Q: What does r2SCAN give for orthorhombic MoMnN in F222 (remark: doubtful)?
A: The magnetization M is 0.74 μB/atom.